DFT results

| Compound | Symmetry | Case | Functional | Remark | ω_max(Γ) [1/cm] |
|---|---|---|---|---|---|
| Al3 As2 P1 | P3m1 | - | DFT (PBEsol) | without LO-TO splitting | 426 |
| Ba1 Cu2 In1 Sn1 | I-4m2 | - | DFT (PBEsol) | without LO-TO splitting | 152 |
| Cs3 Rb1 Te2 | P-4m2 | -1.5% isotropic strain within the (001) plane | vdW-DF3-opt1 | without LO-TO splitting | 87 |
| Au1 Mo1 Pt1 Ta1 | Pmmm | - | HSE06 hybrid DFT | without LO-TO splitting | 212 |
| MgMnCo4Au2N2 | I4/mmm | - | DFT (PBEsol) | without LO-TO splitting | 623 |
| Mo2RuNi | I4/mmm | - | MACE-MPA-0 (machine-learned potential) | without LO-TO splitting | 194 |
| Li2Au2SnPbO4 | C2 | - | r2SCAN meta-GGA | without LO-TO splitting | 626 |
| Nb1 W1 | Fd-3m | - | DFT (PBEsol) | doubtful: differences from other cells or methods may come from unequal k-meshes, smearings or other settings; without LO-TO splitting | 254 |
| H6 Mg2 Sr1 | P-31m | -2.25% isotropic strain within the (11-20) plane | PET-MAD-S 1.6 (machine-learned potential) | without LO-TO splitting | 1389 |
| Ga1 In1 Y1 | P3m1 | - | DFT (PBEsol) | without LO-TO splitting | 200 |
| Ni1 Ru2 | P-62m | - | DFT (PBEsol) | without LO-TO splitting | 273 |
| As1 B3 P1 Sb1 | P3m1 | - | r2SCAN meta-GGA | without LO-TO splitting | 780 |
| Al1 Ni1 Ru1 Ti1 | F-43m | - | HISS | without LO-TO splitting | 335 |
| Ba2 Cu1 Ir1 | Amm2 | - | DFT (PBEsol) | without LO-TO splitting | 222 |
| Ag1 Cu1 In2 Se2 Te2 | P1 | under +2.25% shear between [010] and [100] | r2SCAN meta-GGA | without LO-TO splitting | 199 |
| Mg1 O2 Sn1 | I4mm | +1% biaxial strain parallel to (100), zero out-of-plane strain | PET-OMat-S+D3(BJ) (machine-learned potential) | without LO-TO splitting | 556 |